Calculations on CrIr9V2 (space group P4/mmm, No. 123) with SevenNet-0 (machine-learned potential) yield a volume per atom of 14.1 Å³ per atom. Calculations on AuCu2Fe (space group R-3m, No. 166) (keeping the FePd2Au lattice) with r2SCAN meta-GGA yield a mean density of states in a window of roughly ±0.2 eV centred on EF of 0.620 states/eV per atom, an average band velocity magnitude at EF of 4.577 10⁵ m/s, a spin polarization around the Fermi energy of -53.45 % and a maximum local spin moment of 3.180 μ_B.